Calculated properties

Nb2VS4 (space group Pmmn) by r2SCAN+rVV10 -> formation enthalpy -1.37 eV atom⁻¹
KTlBr4 (101) (space group P212121) by r2SCAN+rVV10 -> surface energy γ 0.17 J/m2
HoAgO2 (space group R-3m) by r2SCAN -> mean atomic volume 16.2 Å3/atom
Cu6Sn (space group P-3) by r2SCAN -> total magnetic moment per atom 0.00 μ_B/atom
Pt3Ge5 (space group P63/mmc) by r2SCAN -> total magnetic moment per atom 0.00 μ_B/atom
FeAlRh2O6 (space group Cm) by r2SCAN+U -> shear modulus G 66 GPa, modulus of elasticity 176 GPa
BaMn2N2 (space group C2/c) by HSE06 -> theoretical Eg^dir 1.81 eV
TlInO2(OH)2 (space group Pm) by r2SCAN+rVV10 -> mass density 7.60 g cm⁻³, E_compound − E_competing phases 8 meV/atom, cohesion energy 3.91 eV atom⁻¹